With PET-OMATPES scaled to r²SCAN, in a cluster expansion on structures that the potential relaxed and DFT didn't, we obtain for TiVC2 [R-3m] (pair: Ti V) a DFT-scaled disordering temperature from a machine-learning potential's cluster expansion of 429 K, an onset temperature of the fully disordered phase (DFT-scaled ML-potential cluster expansion) of 451 K, an antisite fraction at 1000 K (MLIP cluster expansion scaled to DFT) of 50 % and an ordering energy ΔE_ord (CE of a machine-learned interatomic potential, with scaling to DFT) of 13 meV atom⁻¹.